Simulation summary

At the PET-OMat-S (machine-learned potential) level, the (010) surface plane of MoFe intermetallic [Cmme] (4.2-Å-thick slab) shows a surface energy per unit area of 2.43 J m⁻². According to MACE-MPA-0 (machine-learned potential), N_i⁰ in AlN (aluminum nitride) [I4/mmm] ((001) biaxial strain ε = -2%, 32-atom cell, N-rich limit) has an energy of formation of 6.16 eV. According to DFT (LDA), ordered Ge0.5Sn0.5S0.5Se0.5(11-20) [R3m] (4.0-Å-thick slab) has an ionisation energy of 4.92 eV. According to DFT-PBEsol, Y3InGa3AlN8 [C222] has a calculated VBM–CBM gap of 1.71 eV. At the WC level, Sr_La in LaCrGe3 (lanthanum chromium germanide) [P63/mmc] (25% Sr-doped) shows a N(E) within ~0.4 eV of E_F of 0.342 states/eV per atom, a spin polarization near the Fermi level of -17.16 %, a total spin moment per cell of 5.731 Bohr magnetons and a largest local magnetic moment (spin contribution) of 1.541 Bohr magnetons. According to DFT-PBE, F6 Ge1 K1 Rb1 [P3m1] (remark: doubtful) has a wavenumber of the lowest-lying optical phonon at the Brillouin zone centre (negative if imaginary) of 33.69 cm⁻¹. At the PET-OMat-S+D3(BJ) (machine-learned potential) level, ordered InSe0.5S0.5 [P3m1] shows a VRH shear modulus G of 15.69 GPa, a VRH-averaged elastic modulus E of 39.99 GPa, a C11 of 71.00 GPa, a C12 of 24.21 GPa, a C13 of 14.65 GPa and a C33 of 35.61 GPa. According to DFT-PBEsol, V_Te⁰ (next to 3 Bi and 3 Ge) in a sheet of Bi1 Ge1 Sb1 Te4 (simulation box of 28 atoms) (remark: doubtful) has an ionisation energy of 4.43 eV. At the DFT-PBE level, V_Zn⁰ in O4 Si1 Zn2 [I-42d] (simulation box of 28 atoms) shows a mean outward relaxation of the nearest neighbours around the defect of 0.111 Å and a maximum host-atom displacement of 0.121 Å. At the DFT-PBEsol level, Ge1 Mo1 Si1(010) [P21/m] (6.8-Å-thick slab) shows a WF of 4.67 eV. According to MACE-MPA-0 (machine-learned potential), B1 In1 P2 [R3m] has an average volume per atom of 18.3 A^3/atom. At the PET-OMat-S (machine-learned potential) level, Cs2AgInCl6 double perovskite shows a formation energy of -1.56 eV/atom. According to DFT-PBE, the (100) surface plane of BaZrGe2 (barium zirconium germanide) [Pmn21] (7.8-Å-thick slab) has a N(E) within ~0.2 eV of E_F of 0.496 states/eV per atom. At the WC level, Pb2Si3Ge5 [Cm] (remark: doubtful: it includes the strain energy of another functional's geometry) shows a formation energy of 0.18 eV/atom. According to DFT-PBE, wurtzite BN(11-20) (5.1-Å-thick slab) has a mean NN distance of 1.466 Å, a vertical distance between the film's topmost and bottommost nuclei of 3.732 Å and a shortest interatomic contact of 1.421 Å. At the DFT-PBEsol level, Pb_In in InGa2N3 (indium gallium nitride) [P63mc] (substitution level 1/6) shows a unit-cell parameter a of 3.297 Å, a unit-cell parameter c of 16.35 Å, a ⟨d⟩ from the doped site to its 4 NNs of 2.200 Å and a lattice volume change on a per-atom basis of 1.254 %.